| Formula | Case | Theory | Remark | Result |
|---|---|---|---|---|
| the reaction CH3NCH* → CH3NC* + H* on Mo(111) | - | RPBE//rev-vdW-DF2 | - | forward barrier E_a,fwd, referenced to the adsorbed reactant 0.34 eV |
| reaction Ru(EtCp)(dmpd)* → Ru(CH3C(CH2)CC(CH2)CH3)(EtCp)* + H* on Ru(10-11) | dmpd: 2,4-dimethylpentadienyl | r2SCAN+rVV10//rev-vdW-DF2 | the same calculation in rev-vdW-DF2 missed its lab check | forward barrier E_a,fwd, referenced to the adsorbed reactant 0.92 eV; transition-state energy referenced to the vapor-phase reactant -1.37 eV |
| reaction AlH(hfac)* → Al(hfac)* + H* on Ir(111) | hfac: hexafluoroacetylacetonate | RPBE//rev-vdW-DF2 | a bond is so stretched that an adsorbate may be little more than its pieces; the barrier may be far too high, as the path may not begin at the reactant's lowest pose | forward barrier E_a,fwd, referenced to the adsorbed reactant 0.73 eV |
| decomposition of surface-bound BH2Cl to surface-bound BH2 and chlorine adatom on Rh(111) | - | RPBE//rev-vdW-DF2 | - | forward barrier E_a,fwd, referenced to the adsorbed reactant 0.51 eV; transition-state energy referenced to the vapor-phase reactant -0.94 eV |